Calculated properties

Rb2SiTe5 (space group I4/mcm) by r2SCAN+rVV10 → E_form -0.61 eV/atom
RbLuW2O8 (space group P-3m1) by r2SCAN meta-GGA → E_form -2.71 eV/atom